{"formula": "[Fe(NO₂)(H₂O)₅]2+ (solvent: water)", "case": "pentagonal bipyramidal, sextet, ligand bound by 2 O; ligand, in any protonation state: nitrite", "xc": "B3LYP-D4/C-PCM with no outer waters", "d_min(Fe–O_ligand) [Å]": 2.218, "longest bond length from Fe to the ligand's O [Å]": 2.232, "shortest Fe–O(aqua) bond length [Å]": 2.033, "longest Fe–O(aqua) distance [Å]": 2.156}